| Crystal | Symmetry | System | Method | Strain-induced change in total energy [meV atom⁻¹] | Average in-plane stress (tensile positive) [GPa] |
|---|---|---|---|---|---|
| Pb$_{2}$Cs$_{2}$Cl$_{3}$Br$_{3}$ | P$\bar{4}$m2, No. 115 | +3% (001) biaxial strain | PET-OMAD-S (machine-learned potential) | 10.82 | 1.423 |
| HgCd3S2Se2 | P3m1 | +2% biaxial strain in the (0001) plane, other dimensions held | Stillinger-Weber (force field) | 9.038 | 2.657 |